| Crystal | System | Theory | Remark | Isotropic hyperfine coupling constant of ¹⁷⁷Hf [MHz] | ¹⁷⁷Hf dipolar HFC A_dip (A∥ = A_iso + 2A_dip) [MHz] |
|---|---|---|---|---|---|
| monoclinic HfO₂ | Ba-Ti pair (BaHf–TiHf), charge -1, spin 1/2, about C1 symmetry, nucleus: Hf with 7 O at 2.01 to 2.32 Å, 2.11 Å from the atom with the most spin | HSE06 | this charge is never the stable one; the isotropic part lacks core polarization | -13.9 | -0.51 |